Relaxed structures from a DFT study of an N vacancy near the interface of amorphous Al2O3 on amorphous Si3N4

They can include metastable forms and reference structures, such as a clean host or a free molecule. Learned potentials proposed many of the starting structures, and made any amorphous part.

A periodic cell (Al52N71O78Si54, charge +1), relaxed in r2SCAN:
255
Lattice="11 0 0 0 11 0 0 0 22.616" pbc="T T T"
Al 8.732 5.579 0.041
Si 0.872 6.237 0.134
Si 5.865 1.176 0.241
N 6.643 2.718 0.238
O 0.099 4.783 0.234
N 4.533 4.873 0.261
N 10.716 1.962 0.391
O 0.001 7.55 0.522
N 0.114 10.262 0.462
N 2.276 3.259 0.736
Al 1.994 9.938 0.746
Si 6.005 4.239 0.764
Si 10.143 8.916 0.798
Si 3.169 1.785 1.047
Al 8.794 2.409 0.973
O 8.632 0.596 1.174
Si 3.136 4.647 1.237
N 2.197 6.071 1.162
N 1.964 0.661 1.304
Si 3.295 7.357 1.414
Si 0.293 0.705 1.498
N 6.944 9.154 1.474
N 6.103 0.611 1.83
N 8.795 6.152 1.826
N 2.458 8.717 2.023
Si 7.534 10.734 2.054
N 6.418 4.702 2.354
N 4.68 7.032 2.406
N 9.596 9.007 2.398
N 4.029 1.919 2.534
Si 5.84 8.378 2.571
N 8.828 3.219 2.687
Si 8.129 4.793 2.697
Si 8.651 7.606 2.833
N 3.636 4.518 2.936
Si 4.88 0.445 3.021
N 10.913 0.425 3.134
Si 5.045 5.468 3.148
N 4.794 9.627 3.131
N 7.041 7.538 3.479
Si 3.143 9.354 3.453
Si 3.35 2.988 3.699
Si 9.792 10.195 3.736
N 8.125 10.776 3.722
N 2.796 0.014 3.884
Si 1.304 0.946 4.033
N 1.66 2.61 3.952
N 0.301 5.044 4.165
Si 8.841 3.098 4.423
N 9.386 7.441 4.403
N 5.568 0.762 4.53
N 8.377 5.036 4.459
Si 7.112 6.361 4.728
N 5.589 5.591 4.786
Si 10.07 5.894 4.76
Si 7.148 0.429 4.978
Si 0.669 3.651 4.972
N 2.695 8.864 5.121
N 7.64 2.207 5.261
N 3.991 2.837 5.344
N 10.216 2.795 5.463
Si 2.644 10.579 5.572
N 1.102 0.352 5.664
Si 4.846 1.421 5.881
Si 8.968 7.646 6.109
Si 10.778 10.407 6.129
N 7.317 7.173 6.216
N 6.955 10.053 6.237
Si 5.242 5.5 6.447
N 10.048 6.392 6.411
N 1.457 3.782 6.525
Si 2.9 7.911 6.488
N 3.77 0.304 6.603
Si 3.144 3.508 6.689
N 4.731 7.413 6.722
N 9.514 0.401 6.834
Si 7.166 2.865 6.799
Si 6.354 8.457 6.808
N 3.772 5.053 7.041
N 6.062 1.562 7.133
Si 9.963 2.06 7.099
N 1.814 6.749 7.205
N 6.23 4.301 7.28
N 8.968 8.852 7.338
Si 8.21 10.402 7.371
N 0.483 9.479 7.463
Si 0.155 6.393 7.623
N 8.612 2.847 7.792
N 3.16 8.997 7.854
N 3.51 2.555 8.099
Si 3.518 0.858 8.209
Si 0.809 3.854 8.156
Si 2.855 5.821 8.252
N 0.198 2.279 8.403
Si 4.442 8.027 8.404
Si 10.241 8.855 8.463
N 10.683 5.016 8.612
N 6.098 8.411 8.581
Si 1.795 9.694 8.585
N 2.046 0.338 8.815
Si 6.268 1.025 8.776
N 10.701 7.369 8.936
N 7.558 10.863 8.905
Si 6.019 3.982 9.066
N 2.113 4.556 9.054
N 4.752 0.461 9.355
N 3.716 6.83 9.4
N 6.72 2.459 9.548
Si 8.299 3.21 9.458
Si 3.233 3.408 9.594
N 7.479 4.756 9.594
Si 1.132 1.5 9.67
N 9.869 9.773 9.805
N 4.648 4.257 10.03
Si 10.576 6.083 9.995
N 1.545 9.136 10.2
Si 6.159 8.401 10.3
Si 8.345 10.268 10.336
N 2.264 2.449 10.61
Al 2.962 8.071 10.737
N 9.358 3.06 10.795
O 6.26 6.703 10.829
N 4.623 9.047 10.766
N 0.221 0.775 10.945
Si 7.655 5.715 10.896
O 9.178 6.245 10.9
Si 0.214 9.995 10.876
Si 4.527 10.802 10.924
Al 4.558 5.753 11.076
O 0.733 6.041 11.096
N 7.455 9.008 11.187
N 8.572 0.424 11.534
Si 9.792 1.561 11.515
O 3.182 0.101 11.838
O 3.42 6.858 11.963
N 5.634 0.344 12.119
Al 2.639 1.739 12.271
O 10.825 9.456 12.299
Al 9.219 3.937 12.435
O 7.682 4.955 12.438
Al 7.35 0.267 12.832
O 4.981 5.141 12.819
Al 0.953 5.808 12.783
Al 7.332 8.421 12.978
O 9.76 2.256 13.139
O 3.982 2.74 13.052
O 10.592 4.655 13.216
O 2.023 4.459 13.341
Al 5.332 1.715 13.402
Al 4.311 7.22 13.485
O 6.172 7.215 13.464
Al 4.813 10.188 13.456
O 1.43 1.698 13.669
O 1.147 7.19 13.736
Al 9.948 9.67 13.703
Al 6.522 5.471 13.837
O 8.886 8.227 13.829
O 7.07 1.739 13.865
Al 0.691 3.362 13.893
Al 3.704 4.381 13.945
O 3.921 8.833 13.883
O 6.633 9.809 13.9
O 8.754 10.878 14.186
O 4.48 0.563 14.484
Al 8.805 1.678 14.784
O 3.843 6.151 14.803
O 0.334 9.863 14.797
Al 1.02 0.536 15.026
Al 0.917 8.203 15.045
O 7.885 5.963 15.085
O 5.996 4.275 15.175
O 8.755 3.388 15.425
Al 8.841 7.405 15.436
Al 7.485 10.243 15.559
O 10.512 1.233 15.682
O 0.602 3.519 15.658
O 3.413 3.662 15.656
O 10.554 7.438 15.99
O 2.346 0.141 16.108
Al 4.273 0.275 16.214
Al 7.531 4.574 16.206
O 2.24 8.296 16.207
Al 3.117 6.759 16.259
O 8.181 0.849 16.389
O 8.119 8.76 16.354
O 6.044 10.679 16.445
Al 4.979 3.477 16.505
Al 10.088 3.54 16.572
O 1.756 5.676 16.559
Al 1.993 3.929 16.681
O 4.929 1.775 16.873
O 9.791 5.159 17.194
Al 0.165 6.268 17.178
Al 9.931 0.806 17.339
Al 6.655 1.313 17.282
Al 2.349 9.736 17.277
O 6.886 3.196 17.386
O 6.815 5.684 17.582
O 3.993 10.148 17.618
O 4.161 6.824 17.674
O 9.605 2.495 17.931
O 4.583 4.15 18.104
O 9.58 10.195 18.053
Al 5.862 6.983 18.246
Al 8.224 8.961 18.25
O 1.5 3.452 18.311
O 6.376 8.622 18.327
O 0.497 0.824 18.352
O 1.343 9.287 18.601
Al 5.442 10.125 18.645
O 6.739 0.415 18.844
Al 6.329 4.327 18.752
O 0.866 6.457 18.776
O 8.977 7.446 18.877
Al 3.664 6.265 19.328
Al 10.987 10.308 19.28
Al 1.479 1.938 19.415
Al 9.22 3.193 19.473
Al 9.131 5.829 19.546
O 3.271 1.826 19.703
Al 4.038 3.4 19.679
O 7.908 4.507 19.657
O 10.33 4.545 19.723
Al 1.106 4.837 19.879
O 5.376 6.203 19.872
Al 1.276 7.846 19.85
O 2.954 4.818 19.984
O 3.091 7.769 20.012
O 8.026 9.479 20.096
O 5.723 3.453 20.224
O 4.549 10.207 20.177
Al 7.921 0.324 20.31
O 9.803 0.278 20.445
O 8.167 2.133 20.389
O 10.877 8.813 20.42
O 1.413 0.558 20.706
Al 9.226 8.252 20.67
O 1 3.181 20.888
Al 3.344 0.385 20.962
O 1.121 6.348 21.14
Al 7.265 3.455 21.243
O 9.083 6.525 21.2
Al 4.117 8.751 21.187
O 5.938 8.153 21.512
Al 10.94 0.534 21.698
O 6.785 0.1 21.825
Al 5.351 6.39 21.866
O 2.887 9.811 21.896
O 6.859 5.351 22.283
Al 7.071 9.285 22.254
N 4.218 1.241 22.408
O 8.79 3.829 22.351
O 8.876 8.851 22.352
Si 0.765 3.293 22.547
O 3.931 7.496 22.504

A periodic cell (Al52N71O78Si54, charge +2, net moment 1 μB), relaxed in r2SCAN:
255
Lattice="11 0 0 0 11 0 0 0 22.616" pbc="T T T"
Si 0.894 6.227 0.123
Si 5.861 1.181 0.22
N 6.657 2.716 0.239
O 0.109 4.78 0.232
N 4.544 4.865 0.262
N 10.729 1.961 0.391
N 0.136 10.269 0.439
O 0.03 7.547 0.512
N 2.281 3.25 0.748
Si 10.167 8.91 0.715
Al 2.018 9.932 0.735
Si 6.021 4.241 0.756
Si 3.183 1.784 1.045
Al 8.788 2.418 0.965
O 8.633 0.597 1.169
Si 3.148 4.637 1.237
N 2.211 6.059 1.162
N 1.989 0.649 1.335
Si 3.314 7.342 1.391
N 6.947 9.142 1.428
Si 0.322 0.708 1.471
N 6.082 0.606 1.811
N 8.816 6.159 1.79
N 2.477 8.702 2.003
Si 7.499 10.726 1.99
N 6.438 4.711 2.346
N 9.572 9.023 2.301
N 4.697 7.026 2.396
N 4.037 1.91 2.538
Si 5.86 8.367 2.548
N 8.84 3.237 2.692
Si 8.145 4.817 2.682
Si 8.664 7.604 2.78
N 3.65 4.509 2.94
Si 4.877 0.43 3.022
N 10.943 0.411 3.126
Si 5.058 5.463 3.141
N 4.824 9.611 3.124
Si 3.179 9.299 3.433
N 7.076 7.54 3.463
Si 9.731 10.246 3.51
Si 3.368 2.98 3.7
N 8.114 10.795 3.677
N 2.845 10.971 3.881
Si 1.364 0.909 4.009
N 1.673 2.58 3.962
N 0.348 5.044 4.157
N 9.494 7.506 4.33
Si 8.853 3.141 4.424
N 8.41 5.098 4.445
N 5.587 0.76 4.526
Si 10.131 5.928 4.725
Si 7.091 6.385 4.732
N 5.599 5.583 4.784
Si 7.177 0.483 4.955
Si 0.693 3.648 4.97
N 2.726 8.8 5.099
N 7.665 2.231 5.272
N 3.992 2.809 5.345
N 10.222 2.834 5.468
N 1.181 0.281 5.647
Si 2.741 10.494 5.564
Si 4.866 1.413 5.885
Si 9.051 7.701 6.01
N 7.394 7.256 6.167
N 7.12 10.219 6.253
Si 5.172 5.51 6.439
N 10.111 6.468 6.374
Si 10.944 10.524 6.395
N 1.456 3.743 6.53
Si 2.923 7.819 6.467
N 3.81 0.275 6.606
Si 3.134 3.448 6.697
N 4.63 7.257 6.717
Si 7.157 2.907 6.807
N 9.643 0.481 6.887
Si 6.906 8.626 7.03
N 6.059 1.602 7.149
Si 10 2.178 7.122
N 3.75 4.965 7.064
N 1.804 6.716 7.237
N 6.242 4.351 7.273
N 8.826 8.88 7.404
Si 8.302 10.603 7.424
Si 0.158 6.393 7.64
N 0.431 9.413 7.557
N 8.608 2.869 7.806
N 3.163 8.963 7.819
N 3.481 2.507 8.111
Si 3.517 0.813 8.214
Si 0.845 3.866 8.176
Si 2.888 5.809 8.268
Si 4.499 7.972 8.277
N 0.221 2.296 8.424
Si 10.15 8.814 8.546
N 10.682 5.005 8.592
N 6.129 8.421 8.587
Si 1.823 9.623 8.625
N 2.023 0.289 8.787
Si 6.252 1.066 8.794
N 7.586 10.935 8.937
N 10.638 7.337 8.961
Si 6.026 4.022 9.06
N 2.127 4.555 9.087
N 4.757 0.448 9.365
N 3.768 6.849 9.395
Si 8.295 3.231 9.482
N 6.715 2.494 9.555
Si 3.245 3.389 9.601
N 7.488 4.783 9.598
Si 1.151 1.482 9.677
N 9.853 9.785 9.844
N 4.652 4.259 10.024
Si 10.562 6.037 10.013
N 1.552 9.102 10.233
Si 6.148 8.405 10.33
Si 8.336 10.297 10.387
N 2.289 2.413 10.613
Al 3.014 8.07 10.733
N 9.364 3.073 10.809
O 6.265 6.714 10.842
N 4.646 9.066 10.829
N 0.224 0.77 10.946
Si 7.65 5.719 10.921
O 9.183 6.221 10.936
Si 0.227 9.992 10.902
Si 4.545 10.815 10.952
Al 4.56 5.747 11.088
O 0.731 5.993 11.091
N 7.452 9.025 11.195
Si 9.807 1.576 11.537
N 8.581 0.447 11.573
O 3.196 0.097 11.871
O 3.426 6.858 11.967
N 5.647 0.383 12.13
Al 2.646 1.74 12.298
O 10.82 9.461 12.319
Al 9.216 3.955 12.456
O 7.667 4.952 12.451
O 4.981 5.13 12.815
Al 0.951 5.805 12.788
Al 7.351 0.29 12.866
Al 7.313 8.438 12.995
O 3.979 2.748 13.062
O 9.78 2.275 13.155
O 10.582 4.676 13.24
O 2.011 4.452 13.347
Al 5.34 1.742 13.424
Al 4.294 7.246 13.493
O 6.155 7.225 13.467
Al 4.789 10.21 13.453
O 1.425 1.7 13.68
O 1.158 7.199 13.718
Al 9.935 9.677 13.72
Al 6.501 5.478 13.843
O 8.871 8.235 13.827
O 7.078 1.765 13.89
Al 0.672 3.365 13.908
Al 3.695 4.387 13.949
O 3.909 8.854 13.908
O 6.619 9.828 13.909
O 8.746 10.889 14.201
O 4.485 0.581 14.494
Al 8.809 1.692 14.81
O 3.837 6.154 14.796
O 0.325 9.863 14.807
Al 1.013 0.536 15.032
Al 0.915 8.202 15.032
O 7.871 5.966 15.087
O 5.978 4.276 15.176
O 8.757 3.408 15.446
Al 8.831 7.407 15.432
Al 7.475 10.254 15.57
O 10.507 1.234 15.685
O 0.582 3.537 15.675
O 3.402 3.665 15.66
O 10.549 7.426 15.97
O 2.341 0.141 16.108
Al 4.262 0.28 16.22
Al 7.506 4.574 16.202
O 2.228 8.29 16.204
Al 3.117 6.762 16.255
O 8.115 8.767 16.348
O 8.174 0.859 16.399
Al 4.965 3.477 16.511
O 6.038 10.682 16.468
Al 10.078 3.569 16.605
O 1.757 5.68 16.565
Al 1.986 3.932 16.684
O 4.918 1.777 16.887
Al 0.173 6.286 17.176
Al 9.928 0.811 17.341
Al 6.649 1.324 17.291
O 9.787 5.183 17.264
Al 2.342 9.731 17.27
O 6.874 3.2 17.384
O 6.821 5.687 17.581
O 3.982 10.141 17.615
O 4.166 6.825 17.664
O 9.603 2.497 17.94
O 4.581 4.16 18.107
O 9.57 10.198 18.054
Al 5.863 6.986 18.237
Al 8.215 8.966 18.235
O 1.502 3.453 18.315
O 6.377 8.623 18.321
O 0.496 0.82 18.352
O 1.337 9.279 18.594
Al 5.444 10.13 18.621
O 6.743 0.421 18.847
Al 6.331 4.334 18.754
O 0.853 6.454 18.782
O 8.982 7.457 18.854
Al 3.668 6.254 19.313
Al 10.984 10.298 19.268
Al 1.489 1.932 19.404
Al 9.229 3.182 19.49
Al 9.162 5.81 19.466
O 7.92 4.498 19.644
O 3.281 1.821 19.688
Al 4.043 3.397 19.675
O 10.344 4.52 19.744
Al 1.282 7.843 19.845
Al 1.114 4.827 19.876
O 5.382 6.19 19.86
O 2.96 4.814 19.987
O 3.097 7.763 19.997
O 8.014 9.474 20.104
O 5.727 3.451 20.224
O 4.56 10.206 20.163
Al 7.921 0.325 20.299
O 9.804 0.273 20.437
O 8.172 2.127 20.404
O 10.881 8.809 20.42
Al 9.228 8.227 20.624
O 1.427 0.559 20.703
Al 3.356 0.384 20.941
O 1.023 3.17 20.894
O 1.141 6.342 21.137
O 9.101 6.504 21.149
Al 7.269 3.458 21.234
Al 4.126 8.745 21.164
O 5.938 8.139 21.484
Al 10.948 0.545 21.673
O 6.787 0.101 21.819
Al 5.357 6.379 21.838
O 2.907 9.812 21.888
Al 7.082 9.275 22.188
O 8.8 3.825 22.349
O 6.87 5.346 22.268
O 8.886 8.827 22.312
N 4.216 1.25 22.394
Si 0.779 3.293 22.543
O 3.939 7.483 22.483
Al 8.75 5.577 22.613

A periodic cell (Al52N71O78Si54, charge +2, net moment 1 μB), relaxed in r2SCAN:
255
Lattice="11 0 0 0 11 0 0 0 22.616" pbc="T T T"
Si 0.889 6.144 0.134
Si 5.863 1.109 0.232
N 6.636 2.659 0.259
O 0.1 4.704 0.258
N 4.537 4.829 0.288
N 0.112 10.2 0.438
N 10.719 1.903 0.452
O 0.064 7.485 0.489
Si 10.181 8.822 0.685
Al 1.987 9.884 0.741
N 2.292 3.196 0.769
Si 6.012 4.19 0.776
Al 8.809 2.402 0.944
Si 3.154 1.706 1.062
O 8.666 0.582 1.175
N 2.193 5.999 1.19
N 1.934 0.597 1.339
Si 3.147 4.589 1.265
Si 3.256 7.308 1.433
N 6.972 8.982 1.376
N 8.615 6.191 1.545
Si 0.25 0.583 1.557
N 6.14 0.481 1.8
N 2.418 8.672 2.043
Si 7.606 10.679 2.032
Si 8.153 7.769 2.103
N 9.47 8.898 2.204
N 6.443 4.699 2.359
N 4.641 7.003 2.441
N 4.05 1.861 2.534
Si 5.724 8.37 2.573
N 8.87 3.302 2.684
Si 8.163 4.913 2.673
Si 4.93 0.427 3.009
N 3.663 4.467 2.961
N 4.735 9.644 3.076
N 10.89 0.17 3.204
Si 5.066 5.437 3.169
N 7.048 7.649 3.409
Si 3.081 9.369 3.457
Si 3.341 2.931 3.698
Si 9.7 9.773 3.709
N 8.125 10.648 3.707
N 2.747 0.015 3.913
N 1.617 2.593 3.93
Si 1.238 0.9 4.073
N 0.319 5.187 4.189
Si 8.96 2.87 4.339
N 8.498 5.523 4.282
N 5.6 0.726 4.53
Si 10.139 6.183 4.69
Si 7.146 6.542 4.681
N 9.779 8.311 4.682
N 5.671 5.669 4.778
Si 0.694 3.747 4.928
Si 7.18 0.353 4.968
N 2.719 8.886 5.139
N 7.706 2.153 5.233
N 4.005 2.822 5.329
N 10.266 2.817 5.429
Si 2.671 10.599 5.599
N 1.128 0.38 5.745
Si 4.886 1.422 5.882
N 7.405 7.368 6.135
Si 9.051 7.928 6.195
N 7.028 10.13 6.294
Si 5.281 5.545 6.431
N 10.02 6.543 6.364
Si 10.853 10.48 6.354
N 1.489 3.828 6.48
Si 2.92 7.945 6.506
N 3.813 0.317 6.621
Si 3.175 3.542 6.666
N 4.777 7.464 6.737
Si 7.211 2.895 6.769
Si 6.396 8.53 6.847
N 9.553 0.472 6.923
N 3.8 5.097 7.009
N 6.095 1.613 7.134
Si 10.004 2.127 7.126
N 6.269 4.341 7.239
N 1.823 6.786 7.186
Si 8.241 10.489 7.473
Si 0.142 6.463 7.581
N 8.934 8.93 7.573
N 0.489 9.532 7.632
N 8.645 2.922 7.771
N 3.17 9.03 7.879
N 3.525 2.599 8.085
Si 0.846 3.913 8.113
Si 3.546 0.903 8.218
Si 2.877 5.866 8.233
N 0.245 2.339 8.392
Si 4.465 8.068 8.418
N 10.689 5.055 8.532
N 6.116 8.476 8.603
Si 10.251 8.888 8.628
Si 1.838 9.735 8.675
Si 6.29 1.1 8.8
N 2.085 0.385 8.85
Si 6.044 4.049 9.038
N 2.133 4.599 9.025
N 10.747 7.38 8.963
N 7.583 10.954 8.982
N 4.778 0.529 9.371
Si 8.323 3.289 9.445
N 3.729 6.87 9.402
N 6.749 2.541 9.538
Si 3.255 3.457 9.583
N 7.498 4.837 9.56
Si 1.164 1.566 9.68
N 4.671 4.313 9.999
Si 10.604 6.064 9.976
N 9.89 9.779 9.976
Si 6.169 8.463 10.323
N 1.575 9.191 10.284
Si 8.356 10.33 10.414
N 2.293 2.513 10.616
N 9.374 3.127 10.791
O 6.274 6.761 10.835
Al 2.991 8.115 10.767
N 4.632 9.107 10.779
Si 7.667 5.771 10.884
O 9.21 6.247 10.899
Si 4.537 10.867 10.94
N 0.236 0.862 10.95
Si 0.266 10.082 10.971
Al 4.571 5.787 11.079
O 0.745 5.967 11.086
N 7.45 9.069 11.228
Si 9.804 1.635 11.537
N 8.584 0.502 11.589
O 3.189 0.161 11.854
O 3.434 6.89 11.968
N 5.639 0.399 12.141
Al 2.622 1.793 12.294
Al 9.225 4.022 12.423
O 7.67 5.006 12.422
O 10.954 9.646 12.446
O 4.971 5.156 12.808
Al 0.946 5.82 12.789
Al 7.346 0.317 12.867
Al 7.31 8.459 13.001
O 3.971 2.773 13.069
O 9.773 2.34 13.161
O 10.563 4.728 13.264
Al 5.324 1.759 13.431
O 1.99 4.464 13.372
O 6.153 7.245 13.479
Al 4.295 7.261 13.499
Al 4.792 10.234 13.461
O 1.408 1.724 13.702
O 1.149 7.232 13.7
Al 6.495 5.49 13.819
O 8.883 8.257 13.816
Al 9.934 9.714 13.764
O 7.063 1.784 13.907
Al 0.63 3.386 13.929
O 3.906 8.874 13.894
O 6.613 9.845 13.918
Al 3.685 4.401 13.953
O 8.731 10.918 14.213
O 4.472 0.599 14.506
Al 8.789 1.719 14.822
O 3.821 6.165 14.794
O 0.272 9.859 14.927
Al 0.991 0.544 15.048
Al 0.893 8.2 15.039
O 7.859 5.964 15.083
O 5.947 4.277 15.155
Al 8.82 7.408 15.412
O 8.739 3.424 15.491
Al 7.457 10.27 15.567
O 10.487 1.257 15.704
O 0.541 3.575 15.704
O 3.385 3.66 15.663
O 10.534 7.381 15.959
O 2.324 0.138 16.118
Al 4.234 0.271 16.227
Al 7.456 4.566 16.186
O 2.209 8.277 16.21
Al 3.108 6.758 16.259
O 8.108 8.774 16.328
O 8.152 0.858 16.415
Al 4.946 3.456 16.513
O 6.014 10.677 16.468
O 1.762 5.67 16.602
Al 10.051 3.565 16.66
Al 1.975 3.915 16.698
O 4.872 1.759 16.926
Al 0.176 6.28 17.184
Al 6.615 1.304 17.303
Al 2.314 9.72 17.276
Al 9.902 0.796 17.355
O 6.813 3.187 17.36
O 9.77 5.189 17.363
O 6.806 5.67 17.572
O 3.96 10.117 17.617
O 4.158 6.817 17.663
O 9.575 2.472 17.972
O 4.542 4.159 18.103
O 9.524 10.195 18.102
Al 5.851 6.964 18.239
Al 8.193 8.946 18.204
O 1.502 3.404 18.326
O 6.367 8.602 18.317
O 0.471 0.787 18.361
O 1.325 9.249 18.609
Al 5.414 10.098 18.627
Al 6.304 4.321 18.755
O 0.804 6.422 18.807
O 8.97 7.45 18.8
O 6.724 0.372 18.851
Al 9.189 5.74 19.302
Al 3.659 6.186 19.291
Al 10.978 10.277 19.304
Al 1.468 1.887 19.422
Al 9.21 3.131 19.54
O 7.911 4.445 19.601
O 3.26 1.763 19.708
Al 4.011 3.343 19.652
O 10.343 4.447 19.763
O 5.372 6.126 19.841
Al 1.097 4.773 19.915
Al 1.272 7.799 19.857
O 2.944 4.762 19.997
O 3.084 7.687 20.006
O 5.694 3.391 20.199
O 7.963 9.415 20.169
O 4.54 10.144 20.177
Al 7.913 0.288 20.295
O 8.12 2.072 20.398
O 10.866 8.761 20.424
O 9.783 0.233 20.48
Al 9.226 8.141 20.576
O 1.393 0.493 20.702
O 1.017 3.1 20.929
Al 3.334 0.323 20.956
O 9.09 6.421 21.025
O 1.14 6.259 21.148
Al 7.207 3.397 21.224
Al 4.09 8.681 21.178
O 5.896 8.062 21.473
Al 10.938 0.51 21.719
O 6.782 0.048 21.817
Al 5.309 6.308 21.836
O 2.867 9.75 21.887
Al 7.099 9.222 22.031
O 6.824 5.229 22.182
O 8.792 3.744 22.278
O 8.879 8.687 22.292
N 4.208 1.156 22.427
Al 8.688 5.494 22.453
O 3.909 7.449 22.528
Si 0.779 3.219 22.585
